r²SCAN+U+rVV10 shifted to the HSE06 gap predicts that Cl₆CoInTl in C2, monoclinic has a direct absorption onset at α = 1 μm⁻¹ of 4.11 eV, a calculated optical absorption onset relative to Eg of 0.35 eV, a direct absorption onset at α = 10 μm⁻¹ of 4.84 eV, an absorption coefficient at 589 nm from direct transitions of 0.00 per μm and an ideal PCE at 0.5 μm absorber thickness (direct transitions only) of 0.1 %.
r²SCAN+rVV10 shifted to the HSE06 gap predicts that C₁₈H₂₈FeN₁₄O₂Se₂ in P-1, triclinic has a direct absorption onset at α = 1 μm⁻¹ of 4.08 eV, a calculated optical absorption onset relative to Eg of 0.07 eV, a direct absorption onset at α = 10 μm⁻¹ of 4.92 eV, an absorption coefficient at 589 nm from direct transitions of 0.00 per μm and an ideal PCE at 0.5 μm absorber thickness (direct transitions only) of 0.0 %.
r²SCAN shifted to the HSE06 gap gives Lu3O2F5 in Pnma a direct absorption onset at α = 1 μm⁻¹ of 7.82 eV, a calculated optical absorption onset relative to Eg of 0.53 eV, a direct absorption onset at α = 10 μm⁻¹ of 8.46 eV, an absorption coefficient at 589 nm from direct transitions of 0.00 per μm and an ideal PCE at 0.5 μm absorber thickness (direct transitions only) of 0.0 %.
r²SCAN shifted to the HSE06 gap gives Sr2AuO2Cl in R-3m a direct absorption onset at α = 1 μm⁻¹ of 4.13 eV, a calculated optical absorption onset relative to Eg of 0.23 eV, a direct absorption onset at α = 10 μm⁻¹ of 4.76 eV, an absorption coefficient at 589 nm from direct transitions of 0.00 per μm and an ideal PCE at 0.5 μm absorber thickness (direct transitions only) of 0.0 %.
r²SCAN+rVV10 shifted to the HSE06 gap predicts that C7H17Br2MnNO4 in P21 has a direct absorption onset at α = 1 μm⁻¹ of 5.13 eV, a calculated optical absorption onset relative to Eg of 0.02 eV, a direct absorption onset at α = 10 μm⁻¹ of 6.54 eV, an absorption coefficient at 589 nm from direct transitions of 0.00 per μm and an ideal PCE at 0.5 μm absorber thickness (direct transitions only) of 0.0 %.
r²SCAN shifted to the HSE06 gap predicts that rubidium lanthanum tantalate in P4/mmm, tetragonal has a direct absorption onset at α = 1 μm⁻¹ of 4.97 eV, a calculated optical absorption onset relative to Eg of 1.11 eV, a direct absorption onset at α = 10 μm⁻¹ of 5.80 eV, an absorption coefficient at 589 nm from direct transitions of 0.00 per μm and an ideal PCE at 0.5 μm absorber thickness (direct transitions only) of 0.0 %.
r²SCAN shifted to the HSE06 gap predicts that bismuth orthophosphate in Pmn2₁, orthorhombic has a direct absorption onset at α = 1 μm⁻¹ of 4.91 eV, a calculated optical absorption onset relative to Eg of 0.15 eV, a direct absorption onset at α = 10 μm⁻¹ of 5.17 eV, an absorption coefficient at 589 nm from direct transitions of 0.00 per μm and an ideal PCE at 0.5 μm absorber thickness (direct transitions only) of 0.0 %.
r²SCAN shifted to the HSE06 gap gives Ba₈Ca₃O₂₄SrW₄ in P-1, triclinic a direct absorption onset at α = 1 μm⁻¹ of 4.74 eV, a calculated optical absorption onset relative to Eg of 0.38 eV, a direct absorption onset at α = 10 μm⁻¹ of 4.90 eV, an absorption coefficient at 589 nm from direct transitions of 0.00 per μm and an ideal PCE at 0.5 μm absorber thickness (direct transitions only) of 0.0 %.